First-principles data

crystal & space group & system & theory & result \\
\hline
TiTaN$_2$ & I4$_1$/amd & Fe on the N site, alloy with ordered site occupancies & r2SCAN meta-GGA & Bader charge on Fe -1.61 e; magnetic moment on the Fe atom 0 Bohr magnetons; Ω$_{rel}$ 9.9 Å^3; d$_{min}$(Fe-Ti) 2.16 angstrom; d$_{min}$(Fe-Ta) 2.25 angstrom \\
Ta$_2$C & P$\bar{3}$m1 & Fe interstitial migration & r2SCAN meta-GGA & QTAIM (Bader) net atomic charge of Fe at the saddle point -0.57 e; transition-state iron magnetic moment 0.77 Bohr magnetons; transition-state relaxation volume 16.1 Å^3; shortest Fe-C interatomic distance at the saddle point 1.88 angstrom; shortest Fe-Ta interatomic distance at the saddle point 2.04 angstrom \\